AlSb grown at 520 °C (anion share 0.5) with Zn at a doping level of 10^17.9 cm⁻³ by VASP (PBEsol) -> log₁₀(p/cm⁻³) 17.81, log10 of the compensating charge concentration in cm⁻³ 12.4, chemical potential excess over saturation -0.687 eV
Al-doped 4H-SiC (N_Al = 10^17.8 cm⁻³, T_growth = 1400 °C, anion share = 1) by HSE06 defect energies in mass action -> log₁₀(p/cm⁻³) 16.91, log₁₀ of the solubility C_sol in cm⁻³ 19.06, chemical potential excess over saturation -0.811 eV
SnS grown at 500 °C (anion share 1) with Na at a doping level of 10^18.35 cm⁻³ by our DFT code (r²SCAN) -> log₁₀(p/cm⁻³) 20.04, acceptor ionization energy E_A 0.00141 eV, log10 of the compensating charge concentration in cm⁻³ 13.02, log₁₀ of the solubility C_sol in cm⁻³ 20.48, chemical potential excess over saturation -0.453 eV
SnSe grown at 320 °C (anion share 1) with K at a doping level of 10^16 cm⁻³ by VASP (PBEsol with hybrid band edges) -> log₁₀(p/cm⁻³) 18.13, chemical potential excess over saturation -0.342 eV
niobium-doped MoS2 containing 10 mol% WS2, with a dopant concentration of 10^20.6 cm⁻³, after growth in 10^−2 bar of hydrogen at 800 °C and anion share 0.7 followed by annealing at 500 °C by VASP (PBEsol with hybrid band edges) (remark: hydrogen from H2 or its compound with the anion, whichever gives it the lower chemical potential) -> log₁₀(p/cm⁻³) 20.60, log₁₀ of the solubility C_sol in cm⁻³ 20.39, chemical potential excess over saturation 0.280 eV
GaAs grown at 670 °C (anion share 0.1) with Be at a doping level of 10^16.91 cm⁻³ by VASP (PBEsol with hybrid band edges) -> log₁₀(p/cm⁻³) 16.89, log₁₀ of the solubility C_sol in cm⁻³ 19.07, chemical potential excess over saturation -0.811 eV
GaAs with 9% GaSb, doped with 10^18.05 cm⁻³ Zn, grown at 675 °C with anion share 0.83 and 10^−1 bar of hydrogen, annealed at 400 °C by HSE (33% exact exchange) defect energies in mass action -> log₁₀(p/cm⁻³) 17.98, log₁₀ of the solubility C_sol in cm⁻³ 19.67, chemical potential excess over saturation -0.629 eV
Ga-doped Si (10^18.7 cm⁻³) grown at 900 °C by VASP (PBEsol) -> log₁₀(p/cm⁻³) 18.70, log₁₀ of the solubility C_sol in cm⁻³ 19.88, chemical potential excess over saturation -0.310 eV
Ga-doped Ge (10^20.11 cm⁻³) grown at 720 °C by our DFT code (r²SCAN) -> log₁₀(p/cm⁻³) 20.11
WS2 grown at 900 °C (anion share 0.8) with Nb at a doping level of 10^20.27 cm⁻³ by VASP (PBEsol) -> log₁₀(p/cm⁻³) 20.27, acceptor ionization energy E_A 0.110 eV, log₁₀ of the solubility C_sol in cm⁻³ 20.81, chemical potential excess over saturation -0.350 eV
GaAs grown at 750 °C (anion share 0.5) with Mg at a doping level of 10^17.9 cm⁻³ by HSE (33% exact exchange) defect energies in mass action -> log₁₀(p/cm⁻³) 17.84, log10 of the compensating charge concentration in cm⁻³ 12.28, chemical potential excess over saturation -0.284 eV
zinc-doped GaSb with a dopant concentration of 10^19.35 cm⁻³, annealed at 450 °C after growth at 690 °C, an anion share of 0.72 and a hydrogen partial pressure of 10^−2 bar by VASP (PBEsol) -> log₁₀(p/cm⁻³) 19.53, acceptor ionization energy E_A 0.0105 eV, log10 of the compensating charge concentration in cm⁻³ 14.71, chemical potential excess over saturation -0.744 eV